Computed values

transition state of the gas-phase protolysis NbCp(CO)4 + N2H4 → Nb(NH2NH)(CO)4 + CpH, singlet PES by ωB97X-D3(BJ) -> Nb-C distance (breaking bond) 2.74 Å, Mayer bond order (MBO) of the Nb–C bond being broken 0.63, H-N distance (breaking bond) 1.45 Å, Mayer bond order (MBO) of the H–N bond being broken 0.26, interatomic distance R(Nb-N) of the incipient bond 2.18 Å, Mayer bond order of the forming Nb-N bond 1.01